{"formula": "bare monoclinic HfO2(001)", "case": "ordered monolayer of the phosphonic acid C11H26NO3P (R-PO(OH)2 → RPO3H* + H*, R = 11-aminoundecyl, H* on a surface anion)", "xc": "rev-vdW-DF2", "remark": "not checked against measurements; the surface may rebuild to a lower form; a small difference, which magnifies errors; at one density or more, protons moved, so the layer isn't quite the equation's product; at one density or more, includes a rearrangement of the surface", "ΔE per added molecule (2.53 → 3.79 molecules/nm², ΔE < 0 favorable) [eV]": -3.9}
{"formula": "Cl on O's site in amorphous In-Ga oxide (In:Ga = 3:1)", "case": "at an O site originally bonded to In at 2.15 Å, In at 2.16 Å, In at 2.17 Å, In at 2.21 Å, Fermi level at the conduction band minimum, against ½Cl2 and ½O2", "xc": "HSE", "remark": "a learned potential made the glass; not checked against measurements; one site in one model; includes a lasting rearrangement of the glass", "defect formation energy, q = +1 [eV]": 1.87}
{"formula": "gallium(III) nitride", "case": "Hᵢ–Sn_Ga center, net spin moment: 1 μB for charge +1, 0 μB for charge 0, metastable defect configuration for charge 0", "xc": "HISS", "remark": "one charge is never the lowest (negative U); such values missed their lab check", "full width at half maximum of the emission band at 0 K for hole capture at charge 0 [eV]": 0.46}
{"formula": "bixbyite indium sesquioxide", "sg": "Ia3̄", "case": "point defect Bi_In, charge +1, spin 1/2, on the In site with 6 O at a mean 2.19 Å, about C2 symmetry, nucleus: O with 3 In at 2.17 to 2.26 Å and 1 Bi at 2.23 Å, 2.23 Å from the atom with the most spin, mean of 2 alike", "xc": "PBEsol on HSE06 geometries", "Fermi contact hyperfine coupling a_iso of ¹⁷O [MHz]": -40.6, "anisotropic ¹⁷O hyperfine coupling constant b (A∥ = a + 2b) [MHz]": -13.7, "Voronoi spin population of the atom [electrons]": 0.090}